Bi2Sb2Se3STe2 [Pm]
functional: PBE+D3(BJ)
E_mix (ref. BiSbSe2Te and BiSbS2Te, both R3m): 2.003 meV per atom